First-principles data

Compound & Space group & Functional & Result \\
\hline
Ag1 Hf1 Pd1 & No. 129 & SevenNet-l3i5 (machine-learned potential) & c44 48.64 GPa; Poisson's ratio (Hill) 0.375 \\
As1 Ca2 Mg1 N1 & No. 123 & DFT-LDA & c44 66.84 GPa; Poisson's ratio (Hill) 0.181; v_L (polycrystal) 6.824 km s⁻¹; aggregate shear-wave velocity V_S 4.257 km s⁻¹; θ_D from the mean sound velocity 530.6 K \\
Ag1 Zn2 Zr1 & No. 216 & HSE & c44 52.85 GPa; Poisson's ratio (Hill) 0.362; v_L (polycrystal) 4.336 km s⁻¹; aggregate shear-wave velocity V_S 2.015 km s⁻¹; θ_D from the mean sound velocity 262.2 K \\
Cd1 Hg2 Te6 Zn3 & No. 156 & PET-MAD-S 1.6+D3(BJ) (machine-learned potential) & c44 15.66 GPa; Poisson's ratio (Hill) 0.323; v_L (polycrystal) 3.235 km s⁻¹; aggregate shear-wave velocity V_S 1.654 km s⁻¹; θ_D from the mean sound velocity 175.1 K \\
La1 Ru1 & No. 194 & MACE-MPA-0 (machine-learned potential) & c44 17.57 GPa; Poisson's ratio (Hill) 0.401; v_L (polycrystal) 3.621 km s⁻¹; aggregate shear-wave velocity V_S 1.472 km s⁻¹; θ_D from the mean sound velocity 168.1 K \\
Lu1 O8 P1 Sb1 Y1 & No. 119 & SevenNet-0+D3(BJ) (machine-learned potential) & c44 47.48 GPa; Poisson's ratio (Hill) 0.335; v_L (polycrystal) 6.098 km s⁻¹; aggregate shear-wave velocity V_S 3.036 km s⁻¹; θ_D from the mean sound velocity 429.8 K \\
Lu1 Rb2 S4 Sc1 & No. 164 & PET-MAD-S 1.6 (machine-learned potential) & c44 25.98 GPa; Poisson's ratio (Hill) 0.256; v_L (polycrystal) 4.535 km s⁻¹; aggregate shear-wave velocity V_S 2.598 km s⁻¹; θ_D from the mean sound velocity 293.2 K \\
Ag1 Cs1 I2 & No. 129 & GGA-PBEsol & c44 2.34 GPa \\
Au1 Mg1 Pd2 & No. 123 & PET-OMat-S (machine-learned potential) & c44 65.30 GPa; Poisson's ratio (Hill) 0.356; v_L (polycrystal) 3.936 km s⁻¹; aggregate shear-wave velocity V_S 1.860 km s⁻¹; θ_D from the mean sound velocity 246.0 K \\
CsRb2P & Fm-3m & SG4 & c44 10.44 GPa; Poisson's ratio (Hill) 0.299; v_L (polycrystal) 2.488 km s⁻¹; aggregate shear-wave velocity V_S 1.331 km s⁻¹; θ_D from the mean sound velocity 133.9 K \\
Al3 Ga1 P2 Sb2 & No. 160 & GAM & c44 33.24 GPa; Poisson's ratio (Hill) 0.235; Vickers hardness (empirical model) 5.470 GPa; v_L (polycrystal) 5.305 km s⁻¹; aggregate shear-wave velocity V_S 3.124 km s⁻¹; θ_D from the mean sound velocity 350.2 K \\
Al1 Li1 S2 & No. 122 & PET-OMat-S (machine-learned potential) & c44 35.59 GPa; Poisson's ratio (Hill) 0.276; v_L (polycrystal) 6.199 km s⁻¹; aggregate shear-wave velocity V_S 3.447 km s⁻¹; θ_D from the mean sound velocity 420.4 K \\
Hg5 Mg2 S1 Te6 & No. 160 & PET-OMat-S (machine-learned potential) & c44 11.91 GPa; Poisson's ratio (Hill) 0.327; v_L (polycrystal) 2.849 km s⁻¹; aggregate shear-wave velocity V_S 1.446 km s⁻¹; θ_D from the mean sound velocity 147.9 K \\
MgScTi & P4/nmm & MACE-MPA-0 (machine-learned potential) & c44 47.50 GPa; Poisson's ratio (Hill) 0.285; v_L (polycrystal) 5.184 km s⁻¹; aggregate shear-wave velocity V_S 2.841 km s⁻¹; θ_D from the mean sound velocity 340.4 K \\
As1 In4 P2 Sb1 & No. 121 & PET-OMAD-S (machine-learned potential) & c44 33.24 GPa; Poisson's ratio (Hill) 0.294; Vickers hardness (empirical model) 3.871 GPa; v_L (polycrystal) 4.077 km s⁻¹; aggregate shear-wave velocity V_S 2.203 km s⁻¹; θ_D from the mean sound velocity 240.4 K \\
Au1 In1 La1 Pt1 & No. 160 & SevenNet-l3i5 (machine-learned potential) & c44 22.30 GPa; Poisson's ratio (Hill) 0.367; v_L (polycrystal) 2.981 km s⁻¹; aggregate shear-wave velocity V_S 1.366 km s⁻¹; θ_D from the mean sound velocity 159.6 K \\